Na2BaSrBi2 [P-4m2] / PET-OMAD-S (machine-learned potential) / Hill shear modulus: 7.51 GPa / modulus of elasticity (Hill average): 19.81 GPa / elastic tensor component C11: 26.69 GPa / elastic tensor component C12: 16.29 GPa / elastic tensor component C13: 11.75 GPa / elastic tensor component C33: 30.48 GPa
H4Li4O3S [Pm] / MACE-MPA-0 (machine-learned potential) / Hill shear modulus: 19.34 GPa / modulus of elasticity (Hill average): 49.54 GPa / max. Γ phonon freq. (computed cell): 3599 cm⁻¹ / ν_VRH: 0.281 / longitudinal sound velocity v_l (polycrystalline): 6.372 km/s / transverse sound velocity v_t of the polycrystalline aggregate: 3.519 km/s